DD-PBE0 on HSE06 geometries gives a vanadium atom occupying an aluminum lattice site in sapphire (Al2O3) (+1 charge state, S = 1/2, symmetry close to C1) a net spin on all the Al atoms of 0.01 electrons, a net spin on all the O atoms of 0.03 electrons and a net spin on all the V atoms of 0.96 electrons.
hybrid DFT (HSE06) gives Au_Al in wurtzite AlN in P63mc (q = 0, S = 1, approximate C1 symmetry) a net spin on all the Al atoms of 0.06 electrons, a net spin on all the Au atoms of 0.63 electrons and a net spin on all the N atoms of 1.31 electrons.